DFT results

- ordered GeS0.2Se0.4Te0.4 (Cm): DFT-LDA (remark: doubtful: it relaxed to a cell whose proportions differ from the given one's by over 8%) m_h* (harmonic average over directions) 0.077 m_e
- Mo2WTiSi4 (Pmm2): DFT (PBEsol) compression modulus 198 GPa
- MgCuF4 (P21/c): r2SCAN meta-GGA (remark: without LO-TO splitting) highest Γ-point phonon frequency 554 cm^-1
- ScZrBi (P4/nmm): WC density of states N(E) averaged over approximately E_F ± 0.2 eV 0.920 states/eV per atom
- HfTi2SnC4 (P3m1): r2SCAN50 calculated minimum direct band gap 3.917 eV
- BaHBrCl (Pm), (001) biaxial strain, ε = -0.5%: r2SCAN+D4 elastic strain energy 0.193 meV per atom, mean in-plane stress σ_∥ (positive = tensile) -0.204 GPa
- Rb2TlInTe2 (Pm): HSE06 hybrid DFT enthalpy of formation -0.68 eV/atom
- Sr3NiO4 (R-3c): HSE06 hybrid DFT calculated band gap 3.59 eV
- Cu3TaS2Te2 (Cmm2): CHGNet 0.3.0 (machine-learned potential) volume per atom 23.5 A^3/atom
- ordered Cd0.125Zn0.875S0.5Se0.5 (P3m1): DFT-LDA (remark: doubtful: it includes the strain energy of another functional's geometry) enthalpy of formation -0.72 eV/atom
- Li4MgN2 (R-3m): r2SCAN meta-GGA m_e* 0.19 m_e
- ordered Ga2Te2.5Se0.5 (Cm): r2SCAN+D3(BJ) enthalpy of formation -0.32 eV/atom
- ZrTa2Al4 (I4/mmm): SevenNet-0 (machine-learned potential) compression modulus 130 GPa
- FeCo4Zn3 (P4/mmm): MACE-MPA-0 (machine-learned potential) compression modulus 164 GPa
- NiCo2Sn2 (P-6m2): MS2 (remark: not the ground state; doubtful: it includes the strain energy of another functional's geometry) enthalpy of formation -0.17 eV/atom
- Ti3Ni2Ga (P4/mmm): PET-OMat-S (machine-learned potential) enthalpy of formation -0.39 eV/atom